DFT results

Crystal, Symmetry, Theory, E_f [eV per atom]
Cu2RbS4V, #40, r²SCAN+rVV10, -0.98
AsBa3N, #176, r²SCAN+rVV10, -1.07
cadmium phosphorus triselenide (Cd2P2Se6), #148, vdW-DF3-opt2, -0.29
Mg3Ir, P63cm, r²SCAN, -0.35
Ni3P2Ti, #31, PBEsol, -0.86
BiCaO3, #146, r²SCAN+rVV10, -2.06
zinc aluminum sulfide (ZnAl2S4), #166, r²SCAN, -1.10
ζ-Ta4C3, R-3m, r²SCAN, -0.71